* Ga(NH3)F3 in Aem2: r²SCAN+rVV10 highest mode slope 2.2 cm-1/GPa, highest mode Gruneisen parameter 0.03, least Gruneisen parameter of modes from 50 cm-1 -0.2, bulk modulus 54 GPa